{"formula": "Ca2EuMg2", "sg": "P42/mnm", "xc": "PBE", "ΔE_f [eV/atom]": -0.07}